Calculations on the gas-phase reaction TiCpI3 → TiCpI2 + I with PBE0-D3(BJ) yield an initial-state Ti-I bond length for the ligand that is lost of 2.591 angstrom, a total Mayer-Wiberg bond order to the leaving ligand of 1.04, a relaxed force constant (1/compliance constant) of the scissile bond of 141 N/m, a QTAIM charge of the leaving ligand in the reactant of -0.48 e and an electronic dissociation energy to unrelaxed fragments of 276 kJ mol⁻¹.